Simulation summary

According to r²SCAN, an In atom (bonded to 5 O; 2.58 Å from the defect) at interstitial H (charge -1; as a hydroxyl; nearest metals Ga at 2.5 Å, In at 2.6 Å, In at 2.8 Å, In at 2.8 Å and In at 3.1 Å) in amorphous InGaZnO4 of low density (5.24 g/cm³) (remark: such values missed their lab check, which had only other elements; a learned potential made the glass; metals trap two of the electrons, and in HSE06 such forms are almost never as stable as charge +1) has a QCC C_Q for In-115 of 128 MHz and an electric field gradient asymmetry parameter of 0.57.